DFT results

SnZrI4Cl2 (P-1) / r2SCAN meta-GGA / m_e* 0.41 m0
RbInO2 (R3m) / HSE06 hybrid DFT / m_e* 0.30 m0
BaSrOsH6 (F-43m) / DFT (PBEsol) / m_e* 0.91 m0
BaOCl (C2/m) / rev-vdW-DF2 (remark: doubtful) / m_e* 1.31 m0
GaAlSe3 (R3c) / MS-PBEl / m_e* 0.07 m0
Sr2AuP (R3m) / rMS-RPBEl / m_e* 0.44 m0
RbNaMg2As2 (P4mm) / optB88-vdW / m_e* 0.12 m0
CaAuH3 (R3m) / HSE12s / m_e* 0.34 m0